According to r2SCAN, a (110)-oriented film of Zr2PdAl (around 11 angstroms thick, outermost aluminum swapped out for indium) has an electronic density of states near the Fermi level (within about 0.2 eV) of 0.660 states/eV per atom. According to HSE06, Ca2MgTe3 (space group Immm, orthorhombic) has a calculated VBM–CBM gap of 2.46 eV. According to PET-OMAD-S+D3(BJ) (machine-learned potential), a two-dimensional crystal of 4H-PbI2 (4 ML) has a cleavage energy of 0.35 J/m^2. At the optB88-vdW level, Ru3Pt3Ag4Cu4 (space group P-1, triclinic) shows an electronic density of states near the Fermi level (within about 0.4 eV) of 0.740 states/eV per atom. According to TASK, the (100) BaAl2Sn2 surface (space group P4/nmm, tetragonal) (10.1 Å thin film) has an electronic density of states near the Fermi level (within about 0.2 eV) of 0.313 states/eV per atom. According to r2SCAN, the (001) Pd2In surface (space group Pnma, orthorhombic) (8.2 Å thin film) has a surface energy σ of 1.32 J/m^2. According to HSE12s, the (010) Mg3Pd3Ga2 surface (space group Cmcm, orthorhombic) (9.9 Å thin film) (remark: doubtful: it includes the strain energy of another functional's geometry) has a surface energy σ of 0.94 J/m^2. According to PBEsol, Ti3RhCo8 (space group P2/m) has an incompressibility of 237 GPa. According to optPBE-vdW, the (10-10) surface of Zn3S2Te (space group P63mc) (6.8 Å film) has an EA of 4.24 eV. At the PBEsol level, a substitutional manganese impurity at the molybdenum site in NbMoSi (space group P-62m, hexagonal) (11.1% Mn substitution) shows an electronic density of states near the Fermi level (within about 0.4 eV) of 0.418 states/eV per atom. According to HSE06, the (001) surface of Rh2In9 (space group P21/c) (4.8 Å film) has an electronic density of states near the Fermi level (within about 0.2 eV) of 0.428 states/eV per atom. At the HSE06 level, the (11-20) Bi2AsSe surface (space group R-3m, rhombohedral) (10.2 Å thin film) shows an electronic density of states near the Fermi level (within about 0.2 eV) of 0.168 states/eV per atom. At the HSE06 level, the (100) MgSn2Sb2 surface (space group Cmc21, orthorhombic) (4.7 Å thin film) shows a calculated VBM–CBM gap of 0.73 eV. According to r2SCAN, Fe4RhPt (space group P2/m) has a calculated VBM–CBM gap of 0.00 eV. According to HSE06, the (10-10) surface of Pd2NiAu (space group R-3m) (5.6 Å film) (remark: doubtful: it includes the strain energy of another functional's geometry) has a surface energy σ of 1.46 J/m^2. At the EAM (force field) level, Pd4NiPt4 (space group I4/mmm, tetragonal) shows a θ_D from elastic constants of 282.7 K. According to r²SCAN+SOC, LaAg9Zn3 (space group P-1, triclinic) has an electronic density of states near the Fermi level (within about 0.4 eV) of 0.381 states/eV per atom. At the MS-B86bl level, ScNiSi (space group Imma, orthorhombic) shows an electronic density of states near the Fermi level (within about 0.4 eV) of 0.626 states/eV per atom. According to HISS, the (100) surface of BaS3 (space group Aea2) (6.8 Å film) has an EA of 2.72 eV. According to LDA, LaCu3Ge2 (space group P63/mmc, hexagonal) (remark: doubtful: it includes the strain energy of another functional's geometry) has an enthalpy of formation of -0.36 eV/atom. According to r2SCAN, a substitutional tantalum impurity at the molybdenum site (site 2 of 2) in TiMoC (space group R3m, rhombohedral) (1 in every 8 substituted) has a ΔE_sub of -0.40 eV. At the HSE06 level, a neutral Zr vacancy in Zr2Ti6Si7Ge (space group Cm) (32-atom cell, from the pure elements) (remark: doubtful: it includes the strain energy of another functional's geometry) shows a formation energy E_f of 4.02 eV. At the PBEsol level, Cd2HgO3 (space group R-3m, rhombohedral) shows an electronic density of states near the Fermi level (within about 0.2 eV) of 0.141 states/eV per atom. At the HSEsol level, the (100) Ba2MgBi2 surface (space group Cmc21, orthorhombic) (9.9 Å thin film) shows an ionization potential (IP) of 3.70 eV. At the r2SCAN level, a zirconium substitutional in face-centered cubic Ir (1 in every 27 substituted) shows an electronic density of states near the Fermi level (within about 0.4 eV) of 0.859 states/eV per atom. According to HSE06, LaB8 (space group P6/mmm, hexagonal) has a cell volume per atom of 15.4 Å³/atom. At the HSE06 level, a (110)-oriented film of Pb3S2I2 (around 12 Å in thickness, indices relative to the ordered structure's axes) shows an EA of 3.41 eV. According to r2SCAN, a substitutional fluorine impurity at the oxygen site (site 2 of 4) in BaPbZr2O6 (space group Cm, monoclinic) (1 in every 24 substituted) has a cell length a of 5.960 Å, a unit-cell parameter b of 5.924 Å, a unit-cell edge length c of 8.421 Å, a ⟨d_NN⟩ (dopant site, 3-fold coordination) of 2.436 Å and a relative change in volume per atom of 0.548 %. At the HSE12s level, the (110) BaCaZn surface (space group P4/nmm, tetragonal) (5.4 Å thin film) (remark: doubtful: it includes the strain energy of another functional's geometry) shows a surface energy σ of 0.41 J/m^2. At the DD-RSH-CAM level, S substituting for F in LuF3 (space group Pm-3m) (1 in 24) (remark: doubtful) shows a calculated maximum bandgap in the neighbourhood of the Fermi energy of 6.351 eV. According to PBEsol, Li substituting for Ga (site 1 of 3) in Sr2Pd3AuGa4 (space group P-4m2) (1 in 16) has a ΔE_sub of 0.44 eV. At the r2SCAN level, Mg4ZnCd3Te8 (space group C2) shows a m_e* of 0.16 mₑ.